{"compound": "ordered Ga0.5Al0.5N", "space_group": "P4/mmm", "system": "under uniaxial strain of -3% in the [001] direction, other dimensions fixed", "method": "GW (G₀W₀@PBE)", "calculated lowest direct band-gap energy E_dir [eV]": 3.023}
{"compound": "zinc-blende gallium arsenide", "method": "HSE06@PBE", "calculated lowest direct band-gap energy E_dir [eV]": 0.853, "experiment": "band gap = 1.4 eV (300 K)"}
{"compound": "rock-salt potassium bromide", "method": "PBE0", "calculated lowest direct band-gap energy E_dir [eV]": 6.276, "experiment": "band gap = 7.3 eV (300 K)"}
{"compound": "stannite-type silver zinc tin sulfide", "method": "HSE06@PBE", "calculated lowest direct band-gap energy E_dir [eV]": 1.223}